crystal	symmetry	case	theory	remark	result
ZB InP	-	Al interstitial (Alᵢ), q = +2, 1 unpaired spin, without phonon-carrier scattering	r²SCAN + T-matrix and Boltzmann transport	this method missed its lab check on dopants that give free carriers; the defect's scattering is probably a little low; leaves out scattering by the defect's spin or reorientation	lattice thermal conductivity κL (300 K, 1e17 defects/cm³) 64.0 W m⁻¹ K⁻¹; lattice thermal conductivity at 300 K for a defect concentration of 1 × 10¹⁸ cm⁻³ 62.2 W m⁻¹ K⁻¹; κ_lat(300 K) at a defect concentration of 1×10¹⁹ cm⁻³ 50.5 W m⁻¹ K⁻¹; lattice thermal conductivity at 300 K for a defect concentration of 1 × 10²⁰ cm⁻³ 26.3 W m⁻¹ K⁻¹; phonon heat conductivity for 1 × 10²¹ defects per cubic centimeter at 300 K 13.1 W m⁻¹ K⁻¹
HfZrO₄	Pc	La–F defect pair (La_{Hf}–F_{O}), polar orthorhombic phase, Hf and Zr in alternate (001) planes, charge +1, spin 1/2, on the O site with 1 Hf and 2 Zr at a mean 2.11 Å, about C1 symmetry, nucleus: Zr with 7 O at 2.02 to 2.29 Å, 4.02 Å from the atom with the most spin	HSE06 hybrid DFT	a lower, rearranged state exists; the isotropic part is numerically unsure by about 3 MHz; the isotropic part lacks core polarization	⁹¹Zr Fermi contact term A_iso -14.9 MHz
bare Ta(110)	-	Cl atom (in ClW; bonded to W) of reacted WCl5 (split into ClW (on Ta) and 4 × Cl (on Ta)), coverage 0.81 per nm²	r²SCAN on r²SCAN+rVV10 geometries	other products may be lower	ground-state partial charge on Cl from Bader analysis -0.59 e; net Bader charge of the core-ionized chlorine atom, core-hole charge included 0.00 e; change in adsorbate Bader electron population from the ground state to the core-hole state (overestimates electron transfer) 0.90
Si dangling bond (backed by two O and one Si) with added OH near the interface of SiO2 on Si(001) (model 2)	-	0.9 Å into the a-SiO₂ from interface 1	r2SCAN meta-GGA	one site in one model; a nearby site is lower; a lower state of another sort isn't counted; the site was built around H, so may be tight; a lower structure may be missing; not checked against measurements	OH-radical binding energy (bound if >0), q = 0 before and after binding 5.48 eV
am-InGaZnO₄ with a surface OH concentration of 6.9 per nm²	-	surface Ga atom (bonded to 3 O, and to N of the adsorbate; 1.4 Å below the adsorbate-free surface's top heavy atom) beside the adsorbed product of the step O-H* + O-Zr(C5H5)(NMe2)2* → (O)2Zr(C5H5)(NMe2)* + HNMe2 (earlier: ZrCp(NMe2)3 binds at O-H and loses NMe2 as HNMe2), adsorption density 0.86 nm⁻²	HSE06 ΔSCF on r²SCAN+rVV10 geometries	its lab check passed, but had no case like this; one small patch, and a learned potential made the glass; the surface is metastable, as it has a lower form; the product may have lower forms	Ga 2p3/2 relative binding energy (substrate line set to zero) 1.05 eV
the reaction CH2N* → CH2* + N* on Al/Ru-terminated RuAl(110)	-	-	RPBE//rev-vdW-DF2	-	transition-state energy relative to the adsorbed reactant 1.69 eV
amorphous SiO2 with 4.1 OH per nm²	-	band of the bend of OH bonded to Si (mixed with the Si-O stretch of OH bonded to Si; motion of the slab's own bonds; one mode per cell) at the reacting site after the step O-H* + O-Ru(EtCp)* → (O)2Ru* + EtCpH (earlier: Ru(EtCp)(dmpd) binds at O-H and loses dmpd as Hdmpd; dmpd = 2,4-dimethylpentadienyl), 1.5 nm² cell	DFT (PBEsol)	such values missed their lab check in r2SCAN+rVV10; one small patch, and a learned potential made the glass; the product may have lower forms	harmonic frequency 810 1/cm
clean monoclinic HfO₂(-111) slab	-	F atom (in CF; bonded to C) of reacted CF2 (split into CF (on Hf and O) and F (on Hf)), adsorption density 0.76 nm⁻²	HSE06 ΔSCF on r²SCAN+rVV10 geometries	its lab check passed, but had no case like this; other products may be lower	binding energy Eb of the fluorine 1s level with respect to the vacuum level of the surface without adsorbates (calibrated to one measured line) 692.23 eV
C	Fd-3m	B on C's site next to a vacancy of C, net spin 1 μB at charge 0 and 2 μB at charge -1	HSE06 hybrid DFT	such values missed their lab check	PL band width W(0 K) for electron capture by the 0 state 0.23 eV; photoluminescence linewidth at 0 K for recombination of a valence-band hole with the defect in charge state -1 0.24 eV
wurtzite GaN	-	Sc–As defect pair (Sc_{Ga}–As_{N}), defect charge +2, total spin 1, approximate point group Cs	HSE06 hybrid DFT	-	total spin population on the As atoms 0.82 electrons; total spin population on the Ga atoms 0.20 electrons; total spin population on the N atoms 0.98 electrons; total spin population on the Sc atoms -0.01 electrons
otherwise H-saturated Si(111) surface	-	band of the wag of BH2 bonded to Si (one mode per cell) at the reacting site after the step BH3(g) → BH2* + H* (at two neighbouring top atoms (bare Si and bare Si)), computational cell 1.2 nm² in area	rev-vdW-DF2	not checked against measurements; the product may have lower forms	absolute IR intensity A per cell (E-field perpendicular to the surface) 2.8 km/mol
bare monoclinic WO3(001)	-	recoil ejection of WO from the surface, kick along the outward normal to the group WO as a whole, which has 5 W-O bonds to the surface and whose W lies 1.65 Å below the highest atom, 1.08 nm² cell at 0 K, one trajectory after a recoil of 13.67 eV, the departing fragment being the kicked atoms with any ligands that hung on them, less any that have broken away	r²SCAN molecular dynamics	may be off, as the trajectory didn't conserve energy well	height gained by the departing fragment at t = 179.51 fs 3.52 Å; height gained by the departing fragment at t = 218.5 fs 4.03 Å; height gained by the departing fragment at t = 260.5 fs 4.51 Å; height gained by the departing fragment at t = 311.5 fs 5.01 Å; height gained by the departing fragment at t = 356.5 fs 5.50 Å
diamond-cubic Ge	Fd-3m	C on Ge's site next to S on Ge's site, net spin 1 μB at charge +1 and 0 μB at charge 0	DD-r²SCAN	such values missed their lab check	ΔE_rel at q = +1, initial geometry q = 0 0.09 eV; Huang–Rhys factor S for relaxation in charge state +1 from the geometry of charge state 0 4.6; effective phonon frequency ħΩ for charge state +1 in the +1/0 configuration coordinate diagram 21 meV; ΔE_rel at q = 0, initial geometry q = +1 0.10 eV; Huang–Rhys factor S for relaxation in charge state 0 from the geometry of charge state +1 4.5; effective phonon frequency ħΩ for charge state 0 in the +1/0 configuration coordinate diagram 23 meV
polar orthorhombic (Pca21) HfO2 with N on 3.12% of the anion sites and compensating vacancies on 1.56% of the O sites	-	(111) film at 0% biaxial strain, Hf32O61N2 cell, uniform polarization reversal with the polar and spacer layers swapping roles	HSE06 on r²SCAN+rVV10 geometries	another path to the same state is lower	computed energy gap (at the transition state) 4.61 eV
the transition state of the gas-phase protolysis Rh(Me-amd)(CO)2 + CH3SH → Rh(CH3S)(CO)2 + HMe-amd	-	singlet path; HMe-amd: N,N'-dimethylacetamidine, Me-amd: N,N'-dimethylacetamidinate	ωB97X-D3(BJ)	-	magnitude of ν_imag 49 1/cm; net Hirshfeld charge on the first reactant moiety -0.17 e
monolayer SnS2 on a polar monolayer of CuGaP2Se6	-	√3×√3 on 1×1 cells, rotated by 30°, the polar layer strained to fit, as the polar layer's dipole switches from away from SnS2 to toward it	rev-vdW-DF2	not checked against measurements	change in the electrostatic potential jump across the slab (upper minus lower vacuum) 0.521 V; VBO change (SnS₂ edge minus polar-layer edge) -0.222 eV; shift of the SnS₂ conduction band minimum relative to that of the polar layer -0.204 eV; average ESP shift at SnS₂ sites relative to polar-layer sites 0.224 V
Sc in place of one Rh atom 3.3 Å below the Si-terminated MnP-type RhSi(011) surface	-	axes b < a < c	RPBE on rescaled rev-vdW-DF2 geometries	the same calculation in rev-vdW-DF2 missed its lab check on pure metals	substitutional energy of Sc at the Rh site (μ_Sc and μ_Rh from the pure solids) 0.97 eV
reaction Al(dmap)(CH3)2* → Al(CH3)2* + dmap* on Cu(111)	-	dmap: 1-dimethylamino-2-propoxide	harmonic transition-state theory on RPBE//rev-vdW-DF2	DFT didn't follow the whole path; the reactant is unbound in this method, so this means little	log10 k_fwd (s⁻¹) at 200 °C -3.3; log10 k_fwd (s⁻¹) at 300 °C -0.4; log10 k_fwd (s⁻¹) at 400 °C 1.6
bare (111)-oriented Ir	-	band of the skeletal bend at N bonded to two C, Hf and Ir (mixed with the skeletal bend at Hf bonded to three Ir and three N; the lower in wavenumber of 2 such; 2 modes per cell) at the reacting site after the step Hf(NMe2)4 → Hf(NMe2)3* + NMe2*, computational cell 1.0 nm² in area	DFT (PBEsol)	such values missed their lab check in r2SCAN+rVV10; the product may have lower forms	intensity-weighted mean harmonic frequency 439 1/cm
a-InGaO (In:Ga = 1:5)	-	Ga atom (with a share of the trapped electrons; neighbours O at 1.86, 1.89 and 1.91 Å; nearest metal Ga at 2.38 Å; 1.63 Å from the defect) at an O vacancy holding one H (charge -1; as H on metal; the missing O was bonded to 1 In and 2 Ga; nearest metals Ga at 1.4 Å, Ga at 1.6 Å, In at 2.4 Å, Ga at 2.8 Å and Ga at 3.4 Å)	r2SCAN meta-GGA	such values missed their lab check; a learned potential made the glass; metals trap two of the electrons, and in HSE06 such forms are almost never as stable as charge +1; the sign means little, as η is near 1	⁷¹Ga quadrupole coupling C_Q (eQV_zz/h) -18.3 MHz; electric field gradient asymmetry parameter 0.97
Si–N bond cleavage by aqueous HF₂⁻ in the silicon nitride cluster model SiF₃-NHSi(NH₂)₃	-	associative attack at 1 molar etchant, with 3 more water molecules included explicitly	ωB97M-V/SMD//B3LYP-D4	this method missed its lab check	electronic energy of INT3 (adduct) relative to the separated reactants -177.0 kJ mol⁻¹; electronic energy of the fourth transition state (Si–N bond breaking) with respect to the isolated reactants -124.6 kJ mol⁻¹; ΔE_elec of the product complex vs. separated reactants -167.1 kJ mol⁻¹
MgO	Fm-3m	Na–N defect pair (Na_{Mg}–N_{O}), charge +1, spin 1/2, about Cs symmetry, nucleus: N with 1 O at 1.46 Å, 4 Mg at 1.96 to 2.38 Å and 1 Na at 2.70 Å, part of the defect and with the most spin	r²SCAN on HSE06 geometries	this charge is never the stable one	quadrupolar coupling constant CQ for nitrogen-14 -9.08 MHz; Voronoi spin population of the atom 0.715 electrons
SiH₂I–I bond-breaking step SiH₂I₂* → SiH₂I* + I* on Si-terminated NbSi₂(10-12) with 3.9 N(CH₃)₂ nm⁻² preadsorbed	-	slab area 1.53 × 10⁻¹⁴ cm² per cell	harmonic transition-state theory on RPBE//rev-vdW-DF2	an adsorbed state may be short-lived; it may split as it lands; the layer rearranges into a higher form than its reference, and a lower one may exist; only an estimate, as no saddle converged; the reactant is unbound in this method, so this means little	log10 k_fwd (s⁻¹) at 200 °C -9.9; log10 k_fwd (s⁻¹) at 300 °C -6.0; log10 k_fwd (s⁻¹) at 400 °C -3.3
AlN(0001), with three F for every four top Al atoms	-	recoil ejection of AlF2 from the surface, kick along the outward normal to the group AlF2 as a whole with ligands that it shared with its neighbours, which has 3 Al-N and 2 F-Al bonds to the surface and whose Al lies 1.69 Å below the highest atom, 1.00 nm² cell at 0 K	PBEsol on r²SCAN geometries	not checked against measurements	rigid separation energy of neutral AlF₂ from the surface (no atoms relaxed) 13.32 eV